DFT results

HSE predicts that SrGe₂F₆ (space group C2/m) has a calculated energy gap of 5.0 eV.